Computed values

[r2SCAN meta-GGA] Zr2Au2In (P4/mbm): net spin moment = 0.00 μB per atom
[r2SCAN meta-GGA] TiRhZn (P4/nmm): density ρ = 8.34 g cm⁻³, E_coh = 4.44 eV/atom, DOS at the Fermi level = 0.515 per eV per atom